When In2AlSb3 in Pmmn is calculated with BLYP, the N(E) within ~0.4 eV of EF is 0.362 states/eV per atom. We ran r2SCAN on Ti2TaNbC4 in Pmmm and found that its N(E) within ~0.4 eV of EF is 0.263 states/eV per atom. When Ba2NH in P-3m1 is calculated with PBEsol, the computed E_gap is 1.45 eV. When BaAu2GeTe4 in I222 is calculated with PBEsol (remark: doubtful: it relaxed to a cell whose proportions differ from the given one's by over 8%), the cell volume per atom is 31.3 Å³/atom. When the neutral point defect V_Pd (4-fold site) in La2Pd3AgGe4 in P-4m2 (30-atom supercell, referenced to the pure elements) is calculated with r2SCAN, the E_form is 1.81 eV. We ran EV93 on P substituting for O (4-fold site) in RbCrS2O8 in P-3 (1 in 24) and found that its maximum local spin moment is 2.828 μ_B. We ran SG4 on Sb substituting for Ge (site 4 of 4) in Ge4SSe3 in P21 (1 in 16) (remark: doubtful: it includes the strain energy of another functional's geometry) and found that its substitutional energy is 0.59 eV. When a neutral Ga-on-In antisite (site 1 of 2) in In2Ga5Sb7 in P1 (28-atom cell) is calculated with HSE06, the computed largest gap near EF is 0.473 eV and the computed highest occupied to lowest unoccupied eigenvalue gap is 0.473 eV. When the MnFeSi (10-10) surface in P-62m (slab thickness = 10.9 Å) is calculated with HSE06, the computed E_gap is 0.00 eV. We ran HSE06 on the neutral point defect Lu_i in Lu3AlO6 in R-3 (40-atom supercell, referenced to the pure elements) (remark: doubtful: it includes the strain energy of another functional's geometry) and found that its E_form is 5.70 eV. When a sheet of NbMoS2Se2 in C2/m (2 layers) is calculated with vdW-DF-cx (remark: doubtful), the work function is 5.97 eV. When TaVN in P3m1 is calculated with PBEsol, the Debye temperature derived from elastic moduli is 506.8 K.